First-principles data

Calculations on the reaction GaMe3 → GaMe2* + Me* (GaMe3 = trimethylgallium) on bare Mo(110) slab (supercell area 1.12 nm², p_gas = 10 Pa) with transition-state theory on r2SCAN+rVV10 (remark: this method missed its lab check on sticking probabilities; a lower, reacted state exists; an upper limit; no saddle was found) yield a log10 of the fraction of impinging molecules that react at 250 °C of 0.0.
Calculations on the reaction GeH4(g) → GeH3* + H* (dissociative adsorption; GeH3 goes to the Ge atom and H to the Si atom) at two neighbouring rebonded atoms at a step's foot (bare Si and bare Ge) on otherwise H-covered Si(001)-2×1 with rebonded SB steps (4.73 nm² cell) with transition-state theory on HSE06-D3(BJ)//r2SCAN+rVV10 (remark: r2SCAN+rVV10 missed its lab check on barriers) yield a lg(k/s⁻¹), adsorbed state → TS, at 1000 °C of 11.5.